Simulation summary

The B-B pair (BMg–BMg) in magnesium monoxide (Fm3̄m) (charge -1, spin 1/2, about C2v symmetry, nucleus: Mg with 6 O at 2.05 to 2.20 Å, 2.7 Å from the atom with the most spin, mean of 4 alike) was studied in r2SCAN on HSE06 geometries, where its quadrupole coupling eQVzz/h of ²⁵Mg equals 4.63 MHz and its net spin on the atom (in its Voronoi cell) equals 0.002 electrons.